Computed values

## Ag1 Cu1 Si1 Te4 Zn1 in I-4
strained cells' levels (r2SCAN, without spin-orbit coupling) results
DP constant for holes: 2.6 eV